Simulation summary

When monoclinic nickel aluminum silicide Ni2AlSi (No. 4) is calculated with PBE, the enthalpy of formation is -0.57 eV atom⁻¹.
We ran HSE06 on tetragonal potassium mercury telluride K2HgTe2 (No. 139) and found that its calculated band-gap energy is 2.18 eV.
When ideal beta-cristobalite BeF2 is calculated with an optimally tuned hybrid, the calculated band-gap energy is 14.45 eV.
We ran r2SCAN linear response, Monte Carlo on monoclinic potassium vanadium sulfide KV5S8 (No. 8) and found that its TC (linear response) is 230 K.
We ran r2SCAN+rVV10 on La3I5 (C2/m) and found that its average volume per atom is 37.6 Å³ per atom.
When Cs2Ba3GeCl4 (Immm) is calculated with r2SCAN, the ε∞ (r2SCAN) is 7.90.
When monoclinic manganese fluoride MnF3 (No. 15) is calculated with r2SCAN+U, the calculated density is 3.66 g/cm³ and the E_hull (compound itself excluded from the hull) is -92 meV/atom. When it is measured, the density is 3.701 g/cm³ (monoclinic, VF3 type, powder, 291 K, X-ray diffraction).
When tetragonal Ce-Ni-Ga compound CeNiGa6 (No. 123) is calculated with r2SCAN, the enthalpy of formation is -0.49 eV atom⁻¹.
We ran r2SCAN on stannite-type CuZn2InSe4 and found that its average volume per atom is 23.6 Å³ per atom.
We ran r2SCAN on rhombohedral Fe-Rh compound Fe3Rh (No. 166) and found that its highest magnetic moment on any atom is 3.02 μ_B, its magnetization is 2.21 T, its absolute value of the spin polarization at EF is 25 % and its energy of the lowest non-ferromagnetic order relative to the ferromagnetic state is 158 meV per magnetic atom. In the lab, Fe0.75Rh0.25 (alloy) shows a saturation moment per atom of 2.39 μB (0 K).
When orthorhombic BaBiO2Cl (No. 63) is calculated with HSE06, the enthalpy of formation is -2.06 eV atom⁻¹.
When cubic CsSbF6 (No. 225) is calculated with PBE, the enthalpy of formation is -2.56 eV atom⁻¹.
When Mg3VO4 (R-3m) is calculated with r2SCAN, the magnetic moment is 0.00 μ_B/atom.
When orthorhombic HoAsS (No. 62) is calculated with PBE, the calculated density is 7.29 g/cm³, the E_hull (compound itself excluded from the hull) is -56 meV/atom and the electronic DOS g(EF) is 0.01 per eV per atom.
When orthorhombic MnSbO3 (No. 62) is calculated with r2SCAN+U (remark: the magnetic order is undecided), the highest magnetic moment on any atom is 3.45 μ_B, the magnetization is 0.00 T and the energy of the lowest non-ferromagnetic order relative to the ferromagnetic state is -1 meV per magnetic atom.
When tetragonal rubidium lead tantalum oxide Rb2PbTa2O7 (No. 139) is calculated with HSE06, the calculated band-gap energy is 3.50 eV.
We ran rev-vdW-DF2 on monoclinic NaAsSeS (No. 9) and found that its average volume per atom is 24.3 Å³ per atom.
When cubic lithium thallium scandium chloride LiTl2ScCl6 (No. 225) is calculated with HSE06, the calculated band-gap energy is 5.09 eV.
When hexagonal lithium nickel nitride Li5Ni3N3 (No. 189) is calculated with r2SCAN, the modulus of rigidity is 51 GPa and the E is 127 GPa.
We ran r2SCAN on rhombohedral lithium gold chloride Li2AuCl3 (No. 166) and found that its magnetic moment is 0.00 μ_B/atom.
We ran r2SCAN on double perovskite Sr2YbRuO6 and found that its spin polarisation of the current along its most favourable direction is 0.0 %, its largest altermagnetic band splitting is 0.00 eV, its average altermagnetic (AM) splitting of opposite-spin bands is 0.000 eV and its energy of the lowest non-altermagnetic order relative to the lowest altermagnetic order is -1.1 meV per magnetic atom.
When orthorhombic barium magnesium thorium oxide BaMgThO4 (No. 36) is calculated with r2SCAN, the magnetic moment is 0.00 μ_B/atom.
We ran r2SCAN on HfZrO4 (Pc) and found that its average volume per atom is 11.3 Å³ per atom.
We ran r2SCAN+D4 on SF2 (P41212) and found that its enthalpy of formation is -1.09 eV atom⁻¹.
When orthorhombic barium silver gold phosphide Ba3Ag2AuP3 (No. 63) is calculated with r2SCAN+rVV10, the average volume per atom is 25.6 Å³ per atom.
When cubic bismuth rhodium telluride BiRhTe (No. 198) is calculated with r2SCAN+rVV10, the modulus of rigidity is 61 GPa and the E is 155 GPa.
We ran PBE on NbNi3 (Pmmn) and found that its calculated band-gap energy is 0.00 eV.
When hexagonal Ti5Ge3C (No. 193) is calculated with r2SCAN, the magnetic moment is 0.00 μ_B/atom.
When orthorhombic barium bismuth copper sulfide BaBiCuS3 (No. 63) is calculated with r2SCAN, the enthalpy of formation is -1.09 eV atom⁻¹.
We ran HSE06 on tetragonal zinc beryllium sulfide ZnBe2S3 (No. 115) and found that its enthalpy of formation is -1.09 eV atom⁻¹.
We ran HSE06 on orthorhombic potassium tantalum selenide KTaSe3 (No. 33) and found that its calculated band-gap energy is 0.00 eV.
When Nb7O11 (P-4m2) is calculated with r2SCAN, the calculated density is 6.31 g/cm³, the atomization energy per atom is 6.78 eV atom⁻¹ and the electronic DOS g(EF) is 0.22 per eV per atom.